## Sc4Pd2Al (R-3m)
PET-OMat-S (machine-learned potential) results
stiffness matrix element C44: 34.59 GPa
ν (Hill average): 0.372
vL (polycrystal): 4.738 km s⁻¹
S-wave velocity of the polycrystalline material: 2.139 km s⁻¹
elastic-constant Debye temperature TD: 263.0 K

## Ta4W5 (P-3m1)
EAM (force field) results
stiffness matrix element C44: 101.9 GPa
ν (Hill average): 0.307
vL (polycrystal): 4.665 km s⁻¹
S-wave velocity of the polycrystalline material: 2.460 km s⁻¹
elastic-constant Debye temperature TD: 320.4 K

## Hf2MoSi2 (P4/mbm)
PET-OMat-S (machine-learned potential) results
stiffness matrix element C44: 129.6 GPa
frequency of the highest optical mode at Γ in the computed cell: 453.8 cm⁻¹
ν (Hill average): 0.228
vL (polycrystal): 5.606 km s⁻¹
S-wave velocity of the polycrystalline material: 3.328 km s⁻¹
elastic-constant Debye temperature TD: 428.9 K

## Ge5Si4C (R3m)
PET-OMat-S (machine-learned potential) results
stiffness matrix element C44: 47.63 GPa
ν (Hill average): 0.242
empirically estimated Vickers hardness: 7.311 GPa
vL (polycrystal): 5.914 km s⁻¹
S-wave velocity of the polycrystalline material: 3.450 km s⁻¹
elastic-constant Debye temperature TD: 420.4 K

## Ti5WRu4 (P4/mmm)
PET-OMAD-S (machine-learned potential) results
stiffness matrix element C44: 71.79 GPa
ν (Hill average): 0.311
vL (polycrystal): 5.766 km s⁻¹
S-wave velocity of the polycrystalline material: 3.020 km s⁻¹
elastic-constant Debye temperature TD: 413.6 K

## zinc indium sulfide (P-42m)
PET-OMat-S (machine-learned potential) results
stiffness matrix element C44: 31.04 GPa
frequency of the highest optical mode at Γ in the computed cell: 313.1 cm⁻¹
ν (Hill average): 0.272
vL (polycrystal): 4.154 km s⁻¹
S-wave velocity of the polycrystalline material: 2.326 km s⁻¹
elastic-constant Debye temperature TD: 264.5 K

## Fe5Pt3PdNi (P4mm)
SevenNet-l3i5 (machine-learned potential) results
stiffness matrix element C44: 40.33 GPa
ν (Hill average): 0.399
vL (polycrystal): 4.320 km s⁻¹
S-wave velocity of the polycrystalline material: 1.769 km s⁻¹
elastic-constant Debye temperature TD: 248.8 K

## CdZn4S2Se3 (R3m)
PET-OMat-S (machine-learned potential) results
stiffness matrix element C44: 22.28 GPa
ν (Hill average): 0.304
vL (polycrystal): 4.357 km s⁻¹
S-wave velocity of the polycrystalline material: 2.314 km s⁻¹
elastic-constant Debye temperature TD: 269.1 K

## VPdS2 (P-6m2)
PET-OMAD-S (machine-learned potential) results
stiffness matrix element C44: 27.77 GPa
ν (Hill average): 0.327
vL (polycrystal): 5.490 km s⁻¹
S-wave velocity of the polycrystalline material: 2.784 km s⁻¹
elastic-constant Debye temperature TD: 375.7 K

## Fe2PtB2 (P4/mbm)
SevenNet-l3i5 (machine-learned potential) results
stiffness matrix element C44: 87.40 GPa
ν (Hill average): 0.418
vL (polycrystal): 5.620 km s⁻¹
S-wave velocity of the polycrystalline material: 2.112 km s⁻¹
elastic-constant Debye temperature TD: 331.7 K

## BSi2As (I-42d)
DFT (PBEsol) results
stiffness matrix element C44: 102.3 GPa
ν (Hill average): 0.201
empirically estimated Vickers hardness: 12.57 GPa
vL (polycrystal): 7.812 km s⁻¹
S-wave velocity of the polycrystalline material: 4.779 km s⁻¹
elastic-constant Debye temperature TD: 621.4 K

## BeHg4Se5 (I-4)
PET-OMat-S (machine-learned potential) results
stiffness matrix element C44: 26.20 GPa
ν (Hill average): 0.326

## MgPbSSe (P-6m2)
PET-OMat-S (machine-learned potential) results
stiffness matrix element C44: 18.68 GPa
ν (Hill average): 0.324
vL (polycrystal): 3.759 km s⁻¹
S-wave velocity of the polycrystalline material: 1.918 km s⁻¹
elastic-constant Debye temperature TD: 221.9 K

## V5Mo4Rh (P4/mmm)
MACE-MPA-0 (machine-learned potential) results
stiffness matrix element C44: 44.67 GPa
ν (Hill average): 0.379
vL (polycrystal): 6.381 km s⁻¹
S-wave velocity of the polycrystalline material: 2.821 km s⁻¹
elastic-constant Debye temperature TD: 389.2 K

## FeCo4Ni (P3m1)
PET-OMat-S (machine-learned potential) results
stiffness matrix element C44: 71.86 GPa
ν (Hill average): 0.253
vL (polycrystal): 5.292 km s⁻¹
S-wave velocity of the polycrystalline material: 3.044 km s⁻¹
elastic-constant Debye temperature TD: 455.6 K

## LaScHfPt2 (F222)
PET-OMat-S (machine-learned potential) results
stiffness matrix element C44: 15.73 GPa
ν (Hill average): 0.395
vL (polycrystal): 3.540 km s⁻¹
S-wave velocity of the polycrystalline material: 1.476 km s⁻¹
elastic-constant Debye temperature TD: 174.2 K

## CdZnPb2As4 (I-4)
PET-OMAD-S (machine-learned potential) results
stiffness matrix element C44: 26.76 GPa
frequency of the highest optical mode at Γ in the computed cell: 222.9 cm⁻¹
ν (Hill average): 0.315
vL (polycrystal): 3.358 km s⁻¹
S-wave velocity of the polycrystalline material: 1.746 km s⁻¹
elastic-constant Debye temperature TD: 192.0 K

## SrCuBi (R3m)
PET-OMat-S (machine-learned potential) results
stiffness matrix element C44: 14.26 GPa
ν (Hill average): 0.265
vL (polycrystal): 2.986 km s⁻¹
S-wave velocity of the polycrystalline material: 1.687 km s⁻¹
elastic-constant Debye temperature TD: 182.0 K

## MgHfN2 (R-3m)
DFT (PBEsol) results
stiffness matrix element C44: 106.3 GPa
ν (Hill average): 0.209
vL (polycrystal): 6.681 km s⁻¹
S-wave velocity of the polycrystalline material: 4.051 km s⁻¹
elastic-constant Debye temperature TD: 598.5 K

## PuOF (P4/nmm)
DFT (PBEsol) results
stiffness matrix element C44: 38.32 GPa
ν (Hill average): 0.343
vL (polycrystal): 4.237 km s⁻¹
S-wave velocity of the polycrystalline material: 2.073 km s⁻¹
elastic-constant Debye temperature TD: 285.1 K

## BaPt2Al2 (P4/nmm)
MACE-MPA-0 (machine-learned potential) results
stiffness matrix element C44: 36.43 GPa
ν (Hill average): 0.356
vL (polycrystal): 3.494 km s⁻¹
S-wave velocity of the polycrystalline material: 1.654 km s⁻¹
elastic-constant Debye temperature TD: 199.2 K

## MoCo4 (C2/m)
CHGNet 0.3.0 (machine-learned potential) results
stiffness matrix element C44: 116.2 GPa
ν (Hill average): 0.347
vL (polycrystal): 5.755 km s⁻¹
S-wave velocity of the polycrystalline material: 2.783 km s⁻¹
elastic-constant Debye temperature TD: 412.9 K

## CoAlGe (P4/nmm)
PET-OMat-S (machine-learned potential) results
stiffness matrix element C44: 55.11 GPa
ν (Hill average): 0.281
vL (polycrystal): 5.741 km s⁻¹
S-wave velocity of the polycrystalline material: 3.166 km s⁻¹
elastic-constant Debye temperature TD: 432.6 K

## Zr3Rh2PdAl3 (P-62m)
SevenNet-l3i5 (machine-learned potential) results
stiffness matrix element C44: 30.42 GPa
ν (Hill average): 0.419
vL (polycrystal): 4.907 km s⁻¹
S-wave velocity of the polycrystalline material: 1.829 km s⁻¹
elastic-constant Debye temperature TD: 237.5 K